Crystal & System & Method & Remark & Desorption energy of the gaseous product [eV] \\
\hline
a-SiO2 with 4.1 OH/nm² & reaction O-H* + O-InMe2* → (O)2InMe* + CH4 (later ligand exchange; following O-H* + InMe3 → O-InMe2* + CH4; the grafted In is bonded to one O of the surface), cell cross-section 1.45 nm² parallel to the surface & HSE06-D3(BJ)//r2SCAN+rVV10 & not checked against measurements; includes a rearrangement after desorption; one patch of a glass that a learned potential made & -0.14 \\